Task: estimate the hybrid DFT (HSE06) result for a neutral Te vacancy (V$_{\mathrm{Te}}$) in a sheet of ZrTeS$_{4}$ (36-atom cell).
Answer: ionisation energy 6.69 eV

Task: estimate the DFT (r2SCAN) result for a (010) film of SrTa2O6 (about 8 Å thick (on the ordered crystal's own axes), with Sb for the outermost Ta).
Answer: ionisation energy 6.85 eV

Task: estimate the hybrid DFT (HSE06) result for a (100)-oriented surface of orthorhombic Ga$_{5}$N$_{2}$P$_{3}$ in Imm2 (5.4 Å film).
Answer: ionisation energy 5.70 eV

Q: What does HISS+SOC give for a (110)-oriented surface of orthorhombic AuSnInSe$_{3}$ in Cmcm (11.5 Å film)?
A: The ionisation energy is 5.87 eV.

Q: What does HISS+SOC give for a (10$\bar{1}$0)-oriented surface of rhombohedral FrKI$_{2}$ in R$\bar{3}$m (9.0 Å film)?
A: The ionisation energy is 5.77 eV.

Task: estimate the DFT (LDA) result for an ultrathin sheet of 2H-WTe$_{2}$ (3 layers).
Answer: ionisation energy 4.89 eV

Task: estimate the WC result for a (100)-oriented surface of tetragonal Li$_{4}$OBr$_{2}$ in I4/mmm (3.9 Å film).
Answer: ionisation energy 5.69 eV

Task: estimate the r2SCAN+D3(BJ) result for the (100) surface of Hg2ZnTe3 in I-4m2 (4.5 Å film).
Answer: ionisation energy 5.18 eV

Task: estimate the TASK result for a sheet of ZrPt2S2Se4 in Cm (1 layer) (remark: doubtful).
Answer: ionisation energy 5.93 eV

Task: estimate the DFT-PBEsol result for a (110)-oriented surface of tetragonal CaC$_{4}$O$_{4}$ in I4$_{1}$/amd (7.3 Å film).
Answer: ionisation energy 6.91 eV

Task: estimate the DFT-PBEsol result for a (100)-oriented surface of orthorhombic KHg$_{2}$AlS$_{4}$ in I222 (12.8 Å film).
Answer: ionisation energy 5.99 eV

Task: estimate the HSE12s result for a sheet of Hf2TiS4Se2 in C2/m (1 layer).
Answer: ionisation energy 6.38 eV